{"compound": "Ga₂PtLa", "space_group": "#63", "method": "PBEsol", "bulk elastic modulus [GPa]": 102}
{"compound": "Ca₃Ba₃AsP₅", "space_group": "#146", "method": "HSE06", "bulk elastic modulus [GPa]": 46}
{"compound": "BaCaCdPAs", "space_group": "Cmc21", "method": "PET-OMAD-S (machine-learned potential)", "bulk elastic modulus [GPa]": 44}
{"compound": "In4Al4As5Sb3", "space_group": "Cm", "method": "PET-OMAD-S (machine-learned potential)", "bulk elastic modulus [GPa]": 53}
{"compound": "Al₃BAs₄", "space_group": "#8", "method": "r2SCAN", "bulk elastic modulus [GPa]": 85}
{"compound": "Ni₂Pt₄Fe₃", "space_group": "#12", "method": "SevenNet-0 (machine-learned potential)", "bulk elastic modulus [GPa]": 197}
{"compound": "Ru2Co3Ni2", "space_group": "Cm", "method": "MACE-MPA-0 (machine-learned potential)", "bulk elastic modulus [GPa]": 224}
{"compound": "PdLi₂I₆", "space_group": "#162", "method": "PET-OMAD-S+D3(BJ) (machine-learned potential)", "bulk elastic modulus [GPa]": 21}
{"compound": "CoFe₇", "space_group": "#225", "method": "PBEsol", "remark": "doubtful", "bulk elastic modulus [GPa]": 228}
{"compound": "Ni₅Pt₂Fe₃", "space_group": "#123", "method": "PBEsol", "bulk elastic modulus [GPa]": 228}
{"compound": "Fe4CoPd2Ni", "space_group": "P4mm", "method": "PBEsol", "bulk elastic modulus [GPa]": 204}
{"compound": "ordered Zr₀.₇₅Ti₀.₂₅Rh", "space_group": "#123", "method": "PET-OMAD-S (machine-learned potential)", "bulk elastic modulus [GPa]": 170}
{"compound": "Zr4AuAg", "space_group": "P4/mmm", "method": "PET-OMAD-S (machine-learned potential)", "bulk elastic modulus [GPa]": 108}
{"compound": "Mg2CoIrSn2", "space_group": "P-4m2", "method": "r2SCAN", "bulk elastic modulus [GPa]": 88}
{"compound": "ordered ZrPtSn₀.₂₅Ge₀.₂₅Si₀.₅", "space_group": "#6", "method": "MACE-MPA-0 (machine-learned potential)", "bulk elastic modulus [GPa]": 164}
{"compound": "digallium pentatelluride", "space_group": "#12", "method": "PET-OMAD-S+D3(BJ) (machine-learned potential)", "bulk elastic modulus [GPa]": 34}